At the r2SCAN level, the (11-20) surface of CaAlSiH [P3m1] (4.1 Å film) shows an ionization energy of 4.07 eV.

At the PET-OMat-S (machine-learned potential) level, Zr3Cr2N5 [C2/m] (remark: without LO-TO splitting) shows a highest zone-center phonon of 571 cm⁻¹.